Calculated properties

[SevenNet-l3i5 (machine-learned potential)] NiAgSn8 in C222: Hill shear modulus = 6.55 GPa, Hill Young's modulus E_H = 18.69 GPa, Poisson's ratio from the Hill-averaged bulk and shear moduli = 0.426, v_L (polycrystal) = 2.632 km/s, polycrystalline transverse sound velocity = 0.942 km/s, Debye temperature Θ_D from the average sound velocity = 108.8 K
[r2SCAN meta-GGA] In2Ge2O5 in P-3m1 (remark: doubtful: it includes the strain energy of another functional's geometry): heat of formation = -1.1 eV atom⁻¹
[GGA-PBEsol] ordered AlP0.5As0.5 in P-4m2: configurational energy (R3m ordering taken as zero) = -1.515 meV/atom
[Tersoff (force field)] WZ gallium arsenide, -0.75% (0001) biaxial strain: lowest zone-center optical phonon frequency (negative if imaginary) = 93.54 cm-1
[PET-OMat-S (machine-learned potential)] VBi2AsO8 in I-4, +1.6% (110) biaxial strain: mean atomic volume = 13 Å³/atom
[r2SCAN meta-GGA] jadeite (NaAlSi2O6) in C2/c, -1.5% biaxial strain in the (001) plane: ΔE vs. the undeformed cell = 4.650 meV/atom, mean in-plane stress σ_∥ (positive = tensile) = -4.723 GPa
[GGA-PBEsol] AlP in Pa-3, on the lattice of AlAs: compression modulus = 49 GPa [expt.: unstrained AlP (F-43m): bulk modulus 95 GPa]
[GGA-PBEsol] AuCu3Sn4 in Pmma: electronic density of states near the Fermi level (within about 0.4 eV) = 0.337 states/eV per atom